First-principles data

[HISS] zinc-blende SiGe, Fe_Si center, an ordered alloy, net spin 4 μB at charge 0 and 5 μB at charge -1 (remark: the spin is unsure; such values missed their lab check): PL FWHM (0 K, electron capture, initial charge 0) = 0.08 eV, free-to-bound emission linewidth at 0 K (hole capture in charge state -1) = 0.06 eV
[r2SCAN meta-GGA] LiNi2Si [Fm-3m] (remark: not checked against measurements): spin-summed Fermi surface area = 48.5 Å⁻², ⟨v_F⟩ = 6.27 ×10⁵ m/s, density of states at the Fermi level = 0.541 states/(eV atom)
[RPBE + transition-state theory with r2SCAN vibrations] TiSi2 [Fddd], Ti_i center, with a the shortest axis and c the longest (remark: the same calculation in r2SCAN missed its lab check on diffusion in compounds): log10 D_d ∥ b (defect diffusivity in cm²/s, T = 300 °C) = -9.3
[HSE06-D3(BJ)//r2SCAN+rVV10 with a ωB97M-V cluster correction] otherwise hydrogen-terminated Ge(001) 2x1 surface, reaction SiH3* + H* → SiH2* + H2(g) (elimination from an adsorbed fragment; the group's H leaves with the other site's H) at neighbouring atoms of two dimers in one row (Ge-SiH3 and Ge-H), 2.56 nm² cell (remark: not checked against measurements; the path's product lies well above the lowest): net reaction energy to the desorbed, separated products = 2.29 eV, E_rxn, adsorbed final state, no desorption = 2.21 eV, energy cost of desorbing the gaseous product from the surface = 0.07 eV